Calculated properties

When the gas-phase insertion Ru(CH3)Cp(CO)2 + SiF2 → Ru(SiF2CH3)Cp(CO)2 is calculated with PBE0-D3(BJ) on a saddle from the learned potential OrbMol-v2 (remark: not checked against measurements; DFT didn't confirm this saddle), the saddle-point electronic energy relative to the reactant asymptote on the singlet PES (step 2 of 2) is 17.8 kJ/mol.
When the gas-phase abstraction by F from Rh(N,N'-dimethylacetamidinate)(CO)₂, giving Rh(CH₃NC(CH₂)NCH₃)(CO)₂ + HF (Me-amd: N,N'-dimethylacetamidinate) is calculated with ωB97M-V on a saddle from the learned potential OrbMol-v2 (remark: not checked against measurements; DFT didn't confirm this saddle), the TS electronic energy relative to isolated reactants (doublet surface) is -121.5 kJ/mol.
We ran PBE0-D3(BJ) on a saddle from the learned potential OrbMol-v2 on gas-phase abstraction from RhH(PF₃)₄ by OH to form Rh(PF₃)₄ and H₂O (remark: not checked against measurements; DFT didn't confirm this saddle) and found that its TS electronic energy relative to isolated reactants (doublet surface) is -1.3 kJ/mol.